First-principles data

H–Si(100)(2×1) with one Si–H bond per dimer atom, band of the bend of SiH bonded to three Si (mixed with the symmetric Si-C stretch of CH3 bonded to Si; 3 modes per cell) at the reacting site after the step Si-H* + SiMe3Cl → Si-SiMe3* + HCl, A$_{cell}$ = 1.2 nm² / GGA-PBEsol (remark: the product may have lower forms) / intensity-weighted band center in the harmonic approximation: 583 cm-1